Simulation summary

Calculations on Cu_Ti in anatase (TiO2) (charge 0, spin 3/2, about C2v symmetry, nucleus: Ti with 6 O at 1.88 to 1.98 Å, 3.75 Å from the atom with the most spin, mean of 2 alike) with HSE06 hybrid DFT (remark: hardly checked against measurements for such a metal; a lower, rearranged state exists) yield a ⁴⁷Ti principal hyperfine coupling constant (smallest in magnitude) of -0.91 MHz, a principal value of A(⁴⁷Ti) with the second-largest magnitude of -1.13 MHz, a principal titanium-47 hyperfine parameter of greatest magnitude of -2.07 MHz and a core correction A_1c to the isotropic ⁴⁷Ti HFCC of 0.27 MHz.